Nb2Se9 (C2/c, monoclinic), Va_Se⁰ (site 5 of 5), 44-atom cell, Se-rich | PET-OMAD-S+D3(BJ) (machine-learned potential) | energy of formation 0.84 eV